First-principles data

Within r2SCAN, trigonal CaMgSnF$_6$ (P312) is found to have a shear modulus of elasticity of 19.7 GPa, a modulus of elasticity of 53.7 GPa, a transverse contraction ratio of 0.36, a density of 3.65 g cm⁻³, a bulk modulus (K) of 59.5 GPa and a universal anisotropic index of 1.4.
cubic ScPdAuZn (F$\bar{4}$3m) was studied in r2SCAN, where its heat of formation equals -0.71 eV per atom.